Computed values

Q: What does r²SCAN+rVV10 give for Pb1 Pu1 Rb2 S4 (space group P2/m)?
A: The nearest neighbours (Pu–S) is 2.67 Å, the nearest neighbours (Pb–S) is 2.95 Å and the nearest neighbours (Rb–S) is 3.24 Å.

Task: estimate the r²SCAN+rVV10 shifted to the HSE06 gap result for Al1 La1 Te2 (space group Pm).
Answer: refractive index at 589 nm (along b) 3.31, refractive index at 589 nm (along a) 4.53 and refractive index at 589 nm (perpendicular to the ab plane) 4.71

Task: estimate the r²SCAN+U+rVV10 result for Mn2SiO3(OH)2·H2O (space group Pca21).
Answer: formation energy -1.87 eV per atom

Task: estimate the r²SCAN shifted to the HSE06 gap result for Fe1 H6 K2 Na1 (space group C2/c).
Answer: refractive index at long wavelengths 1.74, electronic permittivity 3.02, refractive index at 589 nm 1.78, Abbe number 26, onset of direct absorption at 1 per μm 3.29 eV and computed onset above band gap 0.11 eV

Task: estimate the DFT (r2SCAN) result for N1 P1 Zr2 (space group P6₃/mmc).
Answer: unscreened plasma energy of free electrons 2.92 eV, least unscreened plasma energy over polarisations 2.43 eV, lowest plasmon 17.88 eV, sunlight absorbed by an opaque piece 43 %, daylight through a 10 nm film 25 % and width of hyperbolic range 0.00 eV

Q: What does DFT (r2SCAN) give for Cs2SnGe3O9 (space group P63/m)?
A: The electrons per atom (filled shells, Cs 5p) is 5.9, the band centre from the valence band top (filled shells, Cs 5p) is -5.89 eV, the electrons per atom (filled shells, Sn 5s) is 0.6, the band centre from the valence band top (filled shells, Sn 5s) is -6.57 eV, the electrons per atom (filled shells, Sn 5p) is 0.9 and the band centre from the valence band top (filled shells, Sn 5p) is -3.89 eV.

Q: What does r²SCAN+rVV10 give for Cs3SbCl7 (space group P4/mbm)?
A: The field gradient Vzz (Sb) is -2.66 ×10²¹ V/m², the field gradient's asymmetry (Sb) is 0.38, the quadrupole coupling size (Sb) is 34.9 MHz and the highest NQR line (Sb) is 10.2 MHz.

Q: What does r²SCAN+rVV10 give for Ac2GeCl2 (space group P-3m1)?
A: The computed band gap is 0.84 eV.

Task: estimate the r²SCAN+rVV10 result for DyAgTe2 (space group P-421m).
Answer: bulk modulus 48 GPa

Q: What does DFT (r2SCAN) give for Hf1 Pd4 Sc1 Si2 (space group Amm2)?
A: The shear modulus is 68.9 GPa, the Young's modulus is 182 GPa, the Poisson ratio is 0.32, the density is 9.25 g/cm³, the hydrostatic bulk modulus is 169 GPa and the universal anisotropy index is 0.84.

Q: What does hybrid DFT (HSE06) give for Ca1 F8 Gd1 Na2 (space group I4̄m2)?
A: The computed band gap is 0.00 eV.

Task: estimate the r²SCAN+U result for Ag1 O8 P2 W1 (space group C2/m).
Answer: shear modulus 25.8 GPa, Young's modulus 63.9 GPa, Poisson ratio 0.24, density 4.66 g/cm³, hydrostatic bulk modulus 17.7 GPa and universal anisotropy index 7.6

Q: What does DFT (r2SCAN) give for SrIr3Ge7 (space group R-3c)?
A: The interband ε2 (0.5 eV) is 30, the interband ε2 (0.75 eV) is 20, the interband ε2 (1 eV) is 13, the interband ε2 (1.25 eV) is 21, the interband ε2 (1.5 eV) is 21 and the interband ε2 (2 eV) is 20.

Task: estimate the r²SCAN+rVV10 result for As1 P1 Sn1 Sr2 (space group P2₁/m).
Answer: energy above hull 85 meV/atom, cohesive energy 3.77 eV/atom, density 4.38 g/cm³ and formation energy with spin-orbit coupling -0.980 eV/atom

Q: What does DFT (r2SCAN) give for Al1 C1 Mn1 Sc2 (space group P4/mmm)?
A: The mean Bader basin volume (Sc) is 11.2 Å³, the mean Bader basin volume (Mn) is 15.7 Å³, the mean Bader basin volume (Al) is 27.9 Å³ and the mean Bader basin volume (C) is 14.4 Å³.

Q: What does r²SCAN+rVV10 give for As2 La2 Sc1 (space group P4/mbm)?
A: The electrons per atom (filled shells, La 5d) is 2.2, the electrons per atom (filled shells, La 4f) is 0.2, the band centre from the Fermi level (filled shells, La 4f) is -2.15 eV, the electrons per atom (filled shells, Sc 3d) is 1.6, the band centre from the Fermi level (filled shells, Sc 3d) is -1.63 eV and the electrons per atom (filled shells, As 4s) is 1.5.